Simulation summary

A neutral Ga vacancy (site 4 of 5) in As<sub>6</sub>Ga<sub>5</sub>In (space group P1) (24-atom cell) was studied in MS2 (remark: doubtful: the moment doesn't fit the electron count, so bands are partly filled on this k-mesh), where its total spin moment m<sub>s</sub> of the cell equals 0.545 μB and its maximum atom-resolved spin moment equals 0.091 μB. Within vdW-DF2, a neutral Mg vacancy in Nowotny–Juza AsLiMg (48-atom cell) (remark: doubtful: the moment doesn't fit the electron count, so bands are partly filled on this k-mesh) is found to have a total spin moment m<sub>s</sub> of the cell of 0.888 μB and a maximum atom-resolved spin moment of 0.101 μB. Within LDA, a neutral P vacancy (next to 3 Al and 1 Ga) in Al<sub>7</sub>As<sub>4</sub>GaP<sub>4</sub> (space group Pmm2) (32-atom cell) (remark: doubtful) is found to have a total spin moment m<sub>s</sub> of the cell of 0.309 μB and a maximum atom-resolved spin moment of 0.065 μB. A Ti substitutional on Ta (site 3 of 3) in NbO<sub>5</sub>Ta (space group P1) (1 in 6) was studied in r²SCAN, where its total spin moment m<sub>s</sub> of the cell equals 1 μB and its maximum atom-resolved spin moment equals 0.099 μB. An As substitutional on S in a sheet of GaS (under +1.2% of biaxial strain in its plane, 5.56% As) was studied in AM05, where its total spin moment m<sub>s</sub> of the cell equals 0.999 μB and its maximum atom-resolved spin moment equals 0.401 μB. A neutral Li antisite on the Nb site in BiLi<sub>2</sub>NbO<sub>6</sub> (space group R3) (40-atom cell) was studied in TPSS, where its total spin moment m<sub>s</sub> of the cell equals 4 μB and its maximum atom-resolved spin moment equals 0.567 μB. Within HSE, a P substitutional on S in Mo<sub>2</sub>STe<sub>3</sub> (space group P-3m1) (16.7% P) (remark: doubtful) is found to have a total spin moment m<sub>s</sub> of the cell of 0.500 μB and a maximum atom-resolved spin moment of 0.114 μB. A Ti substitutional on In in InN<sub>3</sub>ScY (space group Imm2) (under -1% of biaxial strain in the (100) plane, 1 in 5) was studied in GGA-PBE (remark: doubtful), where its total spin moment m<sub>s</sub> of the cell equals 0.291 μB and its maximum atom-resolved spin moment equals 0.094 μB. A neutral Al vacancy (next to 1 As and 3 P) in Al<sub>2</sub>AsP (space group R3m) (28-atom cell) was studied in WC (remark: doubtful: the moment doesn't fit the electron count, so bands are partly filled on this k-mesh), where its total spin moment m<sub>s</sub> of the cell equals 1.667 μB and its maximum atom-resolved spin moment equals 0.140 μB. A neutral In vacancy (site 2 of 3) in GaIn<sub>3</sub>Se<sub>4</sub> (space group P3m1) (32-atom cell) was studied in rev-vdW-DF2 (remark: doubtful), where its total spin moment m<sub>s</sub> of the cell equals 0.333 μB and its maximum atom-resolved spin moment equals 0.060 μB. An As substitutional on Se (site 1 of 4) in MoSe<sub>8</sub>W<sub>3</sub> (space group P-6m2) (1 in 24) was studied in PBE0 (remark: doubtful), where its total spin moment m<sub>s</sub> of the cell equals 0.500 μB and its maximum atom-resolved spin moment equals 0.164 μB. Within LDA, a neutral Ga vacancy (site 1 of 2) in Al<sub>3</sub>Ga<sub>2</sub>InN<sub>6</sub> (space group Cm) (36-atom cell) is found to have a total spin moment m<sub>s</sub> of the cell of 3 μB and a maximum atom-resolved spin moment of 0.673 μB. Within GGA-PBEsol, Cl substituting for O (site 2 of 3) in Te2GeO6 (space group P21/c) (1 in 24) is found to have a total spin moment m<sub>s</sub> of the cell of 1 μB. A neutral O vacancy (site 1 of 3) in CrO<sub>3</sub> (space group Ama2) (32-atom cell) was studied in r²SCAN+rVV10, where its total spin moment m<sub>s</sub> of the cell equals 2 μB. Within r²SCAN, a neutral Ti vacancy in LiNbO3-type MnO<sub>3</sub>Ti (40-atom cell) is found to have a total spin moment m<sub>s</sub> of the cell of 2 μB and a maximum atom-resolved spin moment of 4.424 μB. Within GGA-PBEsol, a neutral Sc vacancy in AlIn<sub>2</sub>N<sub>6</sub>Sc<sub>3</sub> (space group P31m) (36-atom cell) is found to have a total spin moment m<sub>s</sub> of the cell of 3 μB and a maximum atom-resolved spin moment of 0.482 μB.